Calculated properties

PBEsol on HSE06 geometries gives the (As_{Ga} + Ga_{As}) complex in GaAs (charge -1, spin 1/2, about C3v symmetry, nucleus: As with 1 Ga at 2.49 Å and 3 As at 2.52 to 2.53 Å, part of the defect, 2.52 Å from the atom with the most spin) (remark: this charge is never the stable one; the isotropic part lacks core polarization; in a test radical the isotropic part was over 25% off the all-electron value) a ⁷⁵As isotropic hyperfine coupling constant a_iso of 1544 MHz and an axial hyperfine interaction parameter b for ⁷⁵As (where A∥ = a + 2b) of 34.4 MHz.

G0W0@ωB97X-D3(BJ)//ωB97X-D3(BJ) predicts that gaseous In(OAc)3 (name: tris(acetato)indium) (remark: not checked against measurements) has an electron binding energy of occupied level 2, numbered downward from the highest with degenerate levels taken together of 11.5 eV, an electron binding energy of occupied level 3, numbered downward from the highest with degenerate levels taken together of 11.8 eV, an electron binding energy of occupied level 4, numbered downward from the highest with degenerate levels taken together of 13.7 eV, an electron binding energy of occupied level 5, numbered downward from the highest with degenerate levels taken together of 14.0 eV, an electron binding energy of occupied level 6, numbered downward from the highest with degenerate levels taken together of 14.6 eV and an electron binding energy of occupied level 7, numbered downward from the highest with degenerate levels taken together of 14.7 eV.